Computed values

Within HSE, the (11-20) surface of rhombohedral Co<sub>3</sub>PdNi in R3m, #160 (6.4 Å thick film) (remark: doubtful: the run may have ended in a false, metastable or unconverged electronic or spin state) is found to have a work function of 4.26 eV. a (10-11)-oriented YMn6Ge6 surface in P6/mmm (t_film = 3.9 Å) was studied in PBEsol+SOC (remark: doubtful), where its work function equals 4.53 eV. Within optB88-vdW, a (100) film of Sc<sub>5</sub>SbSe<sub>5</sub> (thickness ≈ 12 Å, indices referred to the ordered cell, In substituted for the outermost Sc) (remark: doubtful) is found to have a work function of 5.41 eV. The (100) surface of tetragonal LaIrAl<sub>3</sub> in I4mm, #107 (4.3 Å thick film) was studied in vdW-DF-C09, where its work function equals 2.78 eV.